Ga-site vacancy close to the interface of Si3N4 on the polar Al0.25Ga0.75N faces, 5.8 Å into the Al0.25Ga0.75N from interface 1, the metal face, (0001), of Al0.25Ga0.75N against Si3N4, site bonded to 4 N
functional: TASK
remark: one site in one model; the defect moves or rebonds away from this site; the same calculation in HSE06 missed its lab check
thermodynamic charge transition level ε(+3/+2) referenced to the Al0.25Ga0.75N valence band maximum: 0.68 eV
thermodynamic charge transition level ε(+2/0) referenced to the Al0.25Ga0.75N valence band maximum: 0.29 eV

V_Al near the SiO2/Al0.25Ga0.75N interface on the polar faces of Al0.25Ga0.75N, 3.9 Å into the Al0.25Ga0.75N from interface 2 (N-face (000-1) Al0.25Ga0.75N against SiO2), site bonded to 4 N
functional: DFT-HSE06
remark: one site in one model; not converged with the cell's size; this method missed its lab check
thermodynamic charge transition level ε(0/-2) referenced to the Al0.25Ga0.75N valence band maximum: 1.68 eV
(0/-2) charge transition level below the CBM of Al0.25Ga0.75N: 2.04 eV
defect level (0/-2) above EV of a-SiO2: 2.61 eV
trap depth below the conduction band of amorphous SiO2, 0/-2 transition: 4.86 eV

N substituting for O near the interface of Al2O3 on Al0.25Ga0.75N(0001), 4.7 Å deep in a-Al2O3 on Ga-face Al0.25Ga0.75N (0001), interface 1, 3 Al neighbours
functional: DFT-HSE06
remark: one site in one model; a metastable level; includes a wider rearrangement of the stack; this method missed its lab check
thermodynamic charge transition level ε(+2/+1) referenced to the Al0.25Ga0.75N valence band maximum: 1.44 eV
(+2/+1) charge transition level below the CBM of Al0.25Ga0.75N: 2.27 eV
defect level (+2/+1) above EV of a-Al2O3: 2.04 eV
trap depth below the conduction band of amorphous Al2O3, +2/+1 transition: 3.39 eV
thermodynamic charge transition level ε(+1/0) referenced to the Al0.25Ga0.75N valence band maximum: 0.72 eV
(+1/0) charge transition level below the CBM of Al0.25Ga0.75N: 2.99 eV